Computed values

Formula & System & Method & Remark & Result \\
\hline
InGaZnO$_{4}$ (amorphous, quench rate = 270 K/ps) & 24 In atoms, melt-quench model no. 3, without defects & r2SCAN with semicore states & such values missed their lab check, which had only other elements; a learned potential made the glass & all-site mean magnitude of C_Q (e²qQ/h) for ¹¹⁵In 242 MHz; average absolute nuclear quadrupole coupling constant (C_Q) of ¹¹⁵In for the 12 sites with 5-fold oxygen coordination 271 MHz; average absolute nuclear quadrupole coupling constant (C_Q) of ¹¹⁵In for the 12 sites with 6-fold oxygen coordination 213 MHz \\
non-crystalline In–Ga–Zn oxide with [In]:[Ga]:[Zn] = 1:3:2 & 12 In atoms, melt-quench model no. 1, without defects & r2SCAN with semicore states & such values missed their lab check, which had only other elements; a learned potential made the glass & all-site mean magnitude of C_Q (e²qQ/h) for ¹¹⁵In 275 MHz; average absolute nuclear quadrupole coupling constant (C_Q) of ¹¹⁵In for the 8 sites with 5-fold oxygen coordination 285 MHz; average absolute nuclear quadrupole coupling constant (C_Q) of ¹¹⁵In for the 3 sites with 6-fold oxygen coordination 235 MHz \\
amorphous In-Ga oxide (In:Ga = 1:5) & 12 In atoms, defect-free, quenched sample 2 & HSE06 on r2SCAN geometries & such values missed their lab check, which had only other elements; a learned potential made the glass & all-site mean magnitude of C_Q (e²qQ/h) for ¹¹⁵In 244 MHz; average absolute nuclear quadrupole coupling constant (C_Q) of ¹¹⁵In for the 3 sites with 5-fold oxygen coordination 232 MHz; average absolute nuclear quadrupole coupling constant (C_Q) of ¹¹⁵In for the 9 sites with 6-fold oxygen coordination 248 MHz \\
amorphous In-Ga-Zn oxide (In:Ga:Zn = 5:1:3) & 40 In atoms, defect-free, quenched sample 4 & HSE06 on r2SCAN geometries & such values missed their lab check, which had only other elements; a learned potential made the glass & all-site mean magnitude of C_Q (e²qQ/h) for ¹¹⁵In 218 MHz; average absolute nuclear quadrupole coupling constant (C_Q) of ¹¹⁵In for the 18 sites with 5-fold oxygen coordination 242 MHz; average absolute nuclear quadrupole coupling constant (C_Q) of ¹¹⁵In for the 22 sites with 6-fold oxygen coordination 199 MHz \\